compound & space group & method & C11 [GPa] & C12 [GPa] & C44 [GPa] \\
\hline
filled skutterudite LaFe4As12 & Im-3 & r²SCAN & 275 & 44.6 & 86.2 \\